Task: estimate the PET-MAD-S 1.6 (machine-learned potential) result for Nb2TiMoC4(100) surface (No. 119) (film thickness 11.0 Å).
Answer: specific surface energy 1.39 J m⁻²

Task: estimate the SG4 result for Sr5Zn2(100) surface (No. 15) (film thickness 9.1 Å) (remark: doubtful: it includes the strain energy of another functional's geometry).
Answer: specific surface energy 0.48 J m⁻²

Q: What does MACE-MPA-0 (machine-learned potential) give for Cu7Zn2Ga2(010) surface (No. 44) (film thickness 16.2 Å)?
A: The specific surface energy is 1.10 J m⁻².

Q: What does r2SCAN meta-GGA give for Mg2Y2Cu(010) surface (No. 72) (film thickness 13.5 Å)?
A: The specific surface energy is 1.03 J m⁻².

Task: estimate the HSE06 hybrid DFT result for HfZrCSb(11-20) surface (No. 164) (film thickness 5.1 Å) (remark: doubtful: it includes the strain energy of another functional's geometry).
Answer: specific surface energy 1.85 J m⁻²

Q: What does WC give for Sc4Co2Au(0001) surface (No. 166) (film thickness 21.3 Å) (remark: doubtful: it includes the strain energy of another functional's geometry)?
A: The specific surface energy is 1.27 J m⁻².

Q: What does HSE06 hybrid DFT give for PbHfO3(010) surface (No. 11) (film thickness 5.1 Å)?
A: The specific surface energy is 0.88 J m⁻².

Q: What does PET-OMAD-S (machine-learned potential) give for the (100) surface of Mg2Cd3S5 (Imm2) (8.1 Å film)?
A: The specific surface energy is 0.49 J m⁻².

Q: What does r2SCAN meta-GGA give for ordered Mg0.2Zn0.8S0.6Te0.4(11-20) surface (No. 160) (film thickness 6.0 Å)?
A: The specific surface energy is 0.30 J m⁻².

Q: What does r2SCAN meta-GGA give for SnSi6C(010) surface (No. 8) (film thickness 7.3 Å)?
A: The specific surface energy is 1.10 J m⁻².

Q: What does PET-OMat-S (machine-learned potential) give for Rb2TlBr3(001) surface (No. 71) (film thickness 7.2 Å)?
A: The specific surface energy is 0.17 J m⁻².

Q: What does r2SCAN+SOC give for Ti4MoC4(100) surface (No. 87) (film thickness 10.1 Å) (remark: doubtful: it includes the strain energy of another functional's geometry)?
A: The specific surface energy is 2.64 J m⁻².